{"formula": "elementary step RhF6* → RhF5* + F* on Al-covered Rh(111) with 11.9 preadsorbed Al atoms per nm²", "case": "slab cell with a surface area of 1.01 nm²", "xc": "harmonic transition-state theory on optB88-vdW//rev-vdW-DF2", "remark": "the same calculation in rev-vdW-DF2 missed its lab check on clean surfaces' barriers; the search may have missed a lower arrangement of the layer; may be too fast, as any rise to the separated fragments isn't counted; further bonds break past the saddle", "base-10 logarithm of the reactive sticking coefficient at 300 °C": 0.0}
{"formula": "the reaction chd* → cyclo[CH2CHCHCHCHCH]* + H* on Mo(110) precovered with 5.3 Br per nm²", "case": "1.12 nm² cell, chd: 1,3-cyclohexadiene", "xc": "harmonic transition-state theory on rev-vdW-DF2", "remark": "this method missed its lab check on clean surfaces' barriers; the layer rearranges into a higher form than its reference, and a lower one may exist; any barrier to entering the layer is left out; may be too fast, as any rise to the separated fragments isn't counted", "log10 γ (reaction probability per gas-phase collision with the surface, no blocking by the layer, 300 °C)": 0.0}
{"formula": "reaction Ir(CH2CHCHCH2)(Cp)* → Ir(CH2CHCCH2)(Cp)* + H* on Ir(211) precovered with 7.7 NH per nm²", "case": "slab cell with a surface area of 1.82 nm²", "xc": "harmonic transition-state theory on optB88-vdW//rev-vdW-DF2", "remark": "the same calculation in rev-vdW-DF2 missed its lab check on clean surfaces' barriers; the barrier may be too high, as the path starts above the reactants' lowest state; any barrier to entering the layer is left out; may be too fast, as any rise to the separated fragments isn't counted", "log10 γ (reaction probability per gas-phase collision with the surface, no blocking by the layer, 300 °C)": 0.0}
{"formula": "surface reaction NH3* → NH2* + H* on the (0001) face of ruthenium at an initial methylcyclopentadienyl (MeCp) coverage of 1.9 nm⁻²", "case": "slab cell with a surface area of 1.59 nm²", "xc": "harmonic transition-state theory on optB88-vdW//rev-vdW-DF2", "remark": "the same calculation in rev-vdW-DF2 missed its lab check on clean surfaces' barriers; any barrier to entering the layer is left out", "log10 γ (reaction probability per gas-phase collision with the surface, no blocking by the layer, 300 °C)": -3.5}
{"formula": "SiH3CH3* → CH3* + SiH3* on Co-precovered, Si-terminated CoSi2(111) (5.4 Co/nm²)", "case": "slab cell with a surface area of 1.12 nm²", "xc": "harmonic transition-state theory on r2SCAN+rVV10//rev-vdW-DF2", "remark": "the same calculation in rev-vdW-DF2 missed its lab check on clean surfaces' barriers; may include the slab's own magnetism; only an estimate, as no saddle converged", "base-10 logarithm of the reactive sticking coefficient at 300 °C": 0.0}